Computed values

| compound | functional | remark | hop-over (roll-over) step-descent rate per path at 25 °C [s⁻¹] | hop-over (roll-over) step-descent rate per path at 100 °C [s⁻¹] | hop-over (roll-over) step-descent rate per path at 250 °C [s⁻¹] | hop-over (roll-over) step-descent rate per path at 400 °C [s⁻¹] |
|---|---|---|---|---|---|---|
| a single Sn adatom at a B step (with a triangular microfacet) of Rh(111) | transition-state theory on r2SCAN+rVV10 with PBEsol's prefactor | this method missed its lab check on barriers; the slab's magnetism may be an artefact | 430 | 34000 | 5.1e+06 | 8.1e+07 |
| single rhodium adatom at the B-type step edge, with its triangular microfacet, on gold (111) | transition-state theory on r2SCAN+rVV10 | this method missed its lab check on barriers; the adatom is metastable, as it's lower once it enters or rearranges the surface; functionals disagree on its spin | 1500 | 110000 | 1.4e+07 | 2.1e+08 |
| a single Sb adatom at an A step (with a square microfacet) of Re(0001) | transition-state theory on RPBE with r2SCAN+rVV10's prefactor | the same calculation in r2SCAN+rVV10 missed its lab check on barriers | 3e+07 | 2.8e+08 | 3.6e+09 | 1.5e+10 |
| single tungsten adatom at a close-packed step of Pt(100) | transition-state theory on RPBE with r2SCAN+rVV10's prefactor | the same calculation in r2SCAN+rVV10 missed its lab check on barriers; the adatom is metastable, as it's lower once it enters or rearranges the surface | 1.6e-23 | 2.1e-16 | 2.5e-08 | 0.00078 |